HSE06 ΔSCF on r2SCAN+rVV10 geometries run on bare (001) surface of monoclinic HfO2, F atom (in F4Mo; bonded to Mo, and to Hf of the surface) of reacted MoF6 (split into F4Mo (on Hf and O) and 2 × F (on Hf)), coverage 0.95 per nm² (remark: not checked against measurements; the surface is metastable, as it has a lower form; other products may be lower) finished: F 1s BE shift (reference: F attached to Mo in MoF6 vapor) = -1.79 eV
DFT-r2SCAN run on cubic N1 V1 (Fm-3m), in tension along [111], other stresses relaxed (remark: in r2SCAN the structure is unstable, or nearly so, even before it's strained) finished: minimum V–N distance at maximum stress among atoms that are neighbors in the unstrained crystal = 2.33 Å, length of the longest original V–N bond at the stress maximum = 2.33 Å
DFT-HSE06 run on cubic Y2O3 (Ia-3), Zr substitutional on Y adjacent to a F substitutional on O, charge +1, spin 1/2, on the Y site with 6 O at a mean 2.28 Å, about C1 symmetry, nucleus: O with 1 Zr at 2.25 Å and 3 Y at 2.29 to 2.34 Å, 2.25 Å from the atom with the most spin finished: smallest-magnitude principal value of the ¹⁷O hyperfine tensor = -6.72 MHz, principal component of A(¹⁷O) with the second-largest magnitude = -7.08 MHz, principal component of A(¹⁷O) with the largest absolute value = -12.4 MHz, core-polarization contribution to the ¹⁷O isotropic hyperfine coupling constant = 0.98 MHz
DFT-HSE06 run on zinc-blende InP (F-43m), diffusion of interstitial Sb, path: the lowest for long-range travel, charge +3 finished: migration barrier = 0.91 eV
RPBE on rescaled r2SCAN geometries run on excess carbon atom in a-Ta4N, in one cell, at the highest saddle of the easiest endless path, with nearby atoms Ta 2.01, Ta 2.02, Ta 2.11, Ta 2.20 Å away, without zero-point energy (remark: not checked against measurements; a cell of the glass isn't fully settled; the settled glass's own saddles weren't calculated, which makes the barrier unsure; a most stable site has a host atom moved to another place, and a lower one may have been missed; for H in metallic glasses such barriers are mostly above the measured ones; a learned potential made the glass) finished: diffusion barrier = 2.18 eV
rev-vdW-DF2 run on *CH2NH → *CH2N + *H on the Al/Ru-terminated RuAl(110) facet (remark: this method missed its lab check) finished: reaction barrier measured from the adsorbed reactant = 0.62 eV, transition-state energy referenced to the vapour-phase reactant = -1.31 eV
DD-PBE0 on HSE06 geometries run on hafnon (HfSiO4), N substitutional on O adjacent to an Al substitutional on Si, charge +1, spin 1/2, about C1 symmetry, nucleus: O with 1 N at 1.43 Å, 1 Si at 1.75 Å and 2 Hf at 2.42 to 2.43 Å, 1.43 Å from the atom with the most spin (remark: this charge is never the stable one) finished: Fermi contact hyperfine coupling a_iso of ¹⁷O = -11.3 MHz, anisotropic ¹⁷O hyperfine coupling constant b (A∥ = a + 2b) = -11.4 MHz, CQ(¹⁷O) = -12.3 MHz, local spin population from Voronoi analysis = 0.050 electrons
r2SCAN with half a core hole run on reduced-density amorphous InGaZnO4 (ρ = 5.53 g cm⁻³), O atom (neighbours Ga at 1.84 Å (which has 4 O), In at 2.10 Å (4 O), In at 2.14 Å (4 O); 3.48 Å from the defect) at an O vacancy (charge 0; the missing O was bonded to 3 In and 1 Zn; nearest metals In at 1.7 Å, Zn at 2.0 Å, In at 2.5 Å, In at 2.9 Å and In at 2.9 Å), 1 eV broadening, energy scale calibrated to ZnO's measured peak (remark: not checked against measurements; a learned potential made the glass) finished: X-ray absorption cross-section σ at O K-edge peak 1 of 3 = 1.21 Mb, O K-edge XANES peak height (absolute cross section, 2nd of 3 peaks) = 0.72 Mb, O K-edge XAS peak height (absolute cross section, 3rd of 3 peaks) = 0.50 Mb
DD-RSH-CAM run on cubic Te1 Zn1 (F-43m), Er substitutional on Zn (remark: this method missed its lab check) finished: lower end of the stable charge-state range = -1 e
PBEsol ΔSCF on r2SCAN+rVV10 geometries run on bare (111)-oriented iridium surface, O atom (in C5H7O2; bonded to C, and to Ir of the surface; O-C 1.26 Å, O-surface Ir 2.16 Å) of the adsorbed product of the step Cu(acac)2 → Cu(acac)* + acac*, coverage 0.98 per nm² (remark: its lab check passed, but had no case like this; the product may have lower forms) finished: O 1s binding energy (referenced to the Fermi level, calibrated to one measured line) = 531.10 eV
DFT-r2SCAN run on Al7BN8 (Cm), interstitial Cr, an ordered alloy finished: Bader charge of the Cr atom in charge state +3 = 1.49 e, Bader charge of the Cr atom in charge state +1 = 1.10 e, Bader charge of the Cr atom in charge state 0 = 1.17 e, Bader charge of the Cr atom in charge state -1 = 1.03 e, Bader charge of the Cr atom in charge state -2 = 1.11 e, Bader charge of the Cr atom in charge state -3 = 1.04 e
BEEF-vdW on rev-vdW-DF2 geometries run on bare rutile SnO2(110), ordered monolayer of the sulfonic acid C12H26O3S (R-SO3H → RSO3* + H*, R = dodecyl, H* on a surface anion), 2.33 molecules per nm², 1 per cell (remark: not checked against measurements; sensitive to the slab's thickness) finished: reaction energy per molecule relative to the uncoated surface and gas-phase molecules (negative = favorable) = -3.36 eV
harmonic transition-state theory on r2SCAN+rVV10//rev-vdW-DF2 run on SiFCH3* dissociation into SiCH3* and F* on the Si-terminated C49-TiSi2(021) surface (a < c < b) (remark: the same calculation in rev-vdW-DF2 missed its lab check on barriers) finished: decadic logarithm of the forward rate coefficient in s⁻¹ at 200 °C = 4.9, decadic logarithm of the forward rate coefficient in s⁻¹ at 300 °C = 6.3, decadic logarithm of the forward rate coefficient in s⁻¹ at 400 °C = 7.2, log10 of the reverse rate constant in s⁻¹ at 300 °C, per site at unit coverages = 4.3
DFT-r2SCAN run on bixbyite In2O3 (Ia-3), C on O's site next to Ti on In's site, charge +1, C1 symmetry, local vibrational mode: the highest of 2 (remark: its lab check passed, but had no case like this) finished: harmonic vibrational frequency shift on substituting ¹³C for the defect's ¹²C = -23.6 cm⁻¹
HSE06 on r2SCAN geometries run on Ga-Zn-O in the amorphous phase (Ga:Zn at. ratio 1:1), Zn atom (bonded to 4 O at 1.94 to 2.17 Å), defect-free, quenched sample 8 (remark: such values missed their lab check; a learned potential made the glass) finished: ⁶⁷Zn NQCC (C_Q) = 22.5 MHz
r2SCAN+rVV10 run on O-covered ZrN(100) at a coverage of 9.5 O atoms/nm², starting from the clean surface, 0.84 nm² cell (remark: a rebuilt layer, which a real surface needn't reach; the slab may be too thin) finished: E_vac − EF = 4.81 eV, modification-induced work function change, ΔΦ = 2.52 eV
PBE0-D3(BJ)/SMD//B3LYP-D4 run on the aqueous cleavage of the Ga-N bond of Ga(OH)2(H2O)-NHGa(OH)2(H2O) (a cluster model of GaN) by H2SO4, 3 further explicit waters, etchant at 1 mol/L, its parts already together, a path on which the metal first binds the new group (remark: this method missed its lab check; includes the metal's uptake of water; the metal may hold too few waters; forms with a further bridge, which can be much lower, were left out) finished: relative Gibbs energy of TS1 (Ga-O formation, 25 °C, separated reactants taken as zero) = -26.5 kJ mol⁻¹, ΔG of the product complex vs. separated reactants (25 °C) = -79.9 kJ mol⁻¹
r2SCAN+rVV10 run on single Ir adatom on the Ag(110) surface (remark: the adatom is metastable, as it's lower once it enters or rearranges the surface; functionals disagree on its spin) finished: ΔEex (exchange with a surface atom) = -0.692 eV
r2SCAN+rVV10 run on aniline adsorbed on fluorinated α-Al2O3(1-102), with 8.2 terminal F and 8.2 bridging F per nm², coverage 0.82 per nm², intact (remark: the surface is metastable, as it has a lower form; a bond of the surface opens) finished: shortest bond from adsorbate N to surface Al = 1.93 Å, shortest N-H···F hydrogen bond length, from adsorbate H to acceptor F = 1.74 Å, largest change in C-N bond length on adsorption = 0.080 Å, largest change in N-H bond length on adsorption = 0.020 Å, largest Δr(C–C) upon adsorption = -0.014 Å
r2SCAN+rVV10 run on β-Si3N4(0001) with NH2 and NH coverages of 6.0 and 6.0 nm⁻², band of the Si-N stretch of NH2 bonded to Si (3 modes per cell) at the reacting site before the step N-H* + Si(nPr)Cl3 → N-Si(nPr)Cl2* + HCl, 1.5 nm² cell (remark: such values missed their lab check in r2SCAN+rVV10) finished: harmonic wave number of the lowest-energy mode in the band = 825 cm⁻¹, ν̃_harm of the band's highest-wavenumber component = 846 cm⁻¹, ω_harm for an E-field along the surface normal = 846 cm⁻¹, harmonic frequency for in-plane polarization = 829 cm⁻¹
RPBE//r2SCAN+rVV10 run on fluorinated m-HfO2(-111) with 18.3 F/nm², reaction Hf* + N2H4(g) → Hf(N2H4)* at a top Hf atom (originally bonded to 6 F; already out on the surface, 6.3 Å from its lattice site), in a rebuilt form of the surface, 1.31 nm² cell (remark: not checked against measurements; the surface has many rebuilt forms, and lower ones may exist; the surface is metastable, as it has a lower form) finished: ligand uptake energy (negative = exothermic) = 0.14 eV
DFT-r2SCAN run on Tm-substituted Pbca ZrO2 (antipolar orthorhombic), Tm/(all cations) = 18.8%, compensating O vacancy site fraction = 4.69%, stress-free, one quasi-random Zr26Tm6O61 cell (remark: not checked against measurements; the polar phase is strongly distorted; a more distorted form of the stress-free antipolar phase is lower) finished: relative energy with respect to the ferroelectric Pca2_1 phase = 4.2 meV per formula unit
DFT (LDA) run on wz-GaN:Mg,Zr with 8.33% Mg and 8.33% Zr as percentages of all cation sites, (0001) film at -2% biaxial strain, one quasi-random Ga40Mg4Zr4N48 cell, uniform polarization reversal through the layered hexagonal structure (remark: the same calculation in r2SCAN+rVV10 missed its lab check; real films switch at far lower fields) finished: intrinsic coercive field from the maximum slope of the switching path, forward = 42.9 MV/cm, backward-switching intrinsic Ec, from the steepest gradient of the energy–polarization path = 42.6 MV/cm
DFT-r2SCAN run on Sb at the coincidence interface of Mo(110) with β-Si3N4(0001), one solute atom per 1.05 nm², matched at 15:2 surface cells, rotated by 19.5°, Si3N4 strained by 3.6% and 1.5% (remark: not checked against measurements; an idealized interface, with no sites tried inside the Si3N4; the fracture surfaces are metastable) finished: E_seg^FS, solute from a bulk substitutional site in Mo to the Mo fracture surface (negative = binding) = -2.84 eV
rev-vdW-DF2//r2SCAN+rVV10 run on bare Nb(110) facet, reaction W(CO)6 → W(CO)5* + CO* (dissociative adsorption), 1.23 nm² cell (remark: r2SCAN+rVV10 missed its lab check on barriers; a higher saddle may lie on the way; a lower path may exist; the saddle covers only a later part of the step; the saddle may be that of another motion) finished: activation energy from the adsorbed state = 0.90 eV, ETS relative to separated reactants = -5.78 eV
HSE06 ΔSCF run on a-HfO2 on a-Al2O3, O atom (bonded to 3 Al at 1.74 to 1.88 Å; 2.5 Å from the defect's centre; 2.0 Å into the amorphous Al2O3 from the interface) at an O vacancy (charge +2; 0.1 Å into the amorphous Al2O3 from the interface) in a stack (remark: atoms' shifts narrowly missed their lab check; one small model of the interface; includes a wider rearrangement of the stack; atoms move off their sites; a lower structure may be missing) finished: O 1s core-electron binding energy shift (ΔCEBE), zeroed at the interior average of the amorphous Al2O3 film without the defect = 0.63 eV
DFT-PBEsol run on cubic Rh (Fm-3m), I randomly substituted for Rh, 5.8 per 100 lattice sites finished: D_calc = 12.4 g/cm^3, relative volume difference from the pristine crystal with the same number of sites (uncertain by 0.5 percentage points or more) = 3.5 %
PBEsol ΔSCF on r2SCAN+rVV10 geometries run on clean Si-Co-Si trilayer-terminated CoSi2(111), surface Si atom (bonded to 3 Co and 3 Si, and to Sn of the adsorbate; 0.1 Å below the adsorbate-free surface's top heavy atom) beside intact adsorbed SnCl4, coverage 0.91 per nm² (remark: its lab check passed, but had no case like this; partly dissociated, with a bond stretched by over 18%; at best metastable, as a reacted form is lower) finished: Si 2p3/2 binding energy (referenced to the Fermi level, calibrated to one measured line) = 99.34 eV, Si 2p3/2 binding energy shift relative to the substrate peak = -0.23 eV
LAK on r2SCAN geometries run on Ga-Zn-O in the amorphous phase (Ga:Zn at. ratio 1:2), Zn atom (bonded to 4 O; 2.41 Å from the defect) at interstitial H (charge +1; as a hydroxyl; nearest metals Zn at 2.3 Å, Zn at 2.4 Å, Ga at 2.6 Å, Zn at 2.7 Å and Zn at 3.1 Å) (remark: such values missed their lab check; a learned potential made the glass; includes a lasting rearrangement of the glass) finished: ⁶⁷Zn NQCC (C_Q) = -19.4 MHz
DD-r2SCAN run on zinc-blende GaAs (F-43m), Zr substitutional on Ga, in its lowest form at each charge finished: isotropic elastic dipole in charge state +1 with the Fermi level at the VBM (positive for lattice expansion) = 6.9 eV
DFT-r2SCAN run on amorphous In-Ga-Zn-O (In:Ga:Zn = 5:1:6), In atom (neighbours O at 2.03, 2.03 and 2.10 Å; H at 1.73 Å; nearest metal Zn at 3.25 Å; 1.73 Å from the defect) at an O vacancy holding one H (charge +1; as H on metal; the missing O was bonded to 2 In and 2 Zn; nearest metals Zn at 2.0 Å, In at 2.1 Å, In at 2.1 Å, Ga at 3.7 Å and Ga at 3.7 Å) (remark: not checked against measurements; a learned potential made the glass; includes a lasting rearrangement of the glass; without the cell's charged background, about 0.2 eV higher per unit of positive charge; with the core hole its sign may differ) finished: initial-state In 1s core-level binding energy shift relative to the In average in the defect-free film = 0.12 eV, initial-state In 1s core-level binding energy shift relative to the same atom in the defect-free structure = 0.21 eV
r2SCAN-D4//ωB97X-D3(BJ) run on gas-phase exchange reaction of (TMEDA)CoCl2 with AlH(CH3)2 yielding (TMEDA)CoHCl and Al(CH3)2Cl, tmeda: tetramethylethylenediamine (remark: not checked against measurements) finished: enthalpy change from reactants to products at 298 K = 3.7 kJ mol⁻¹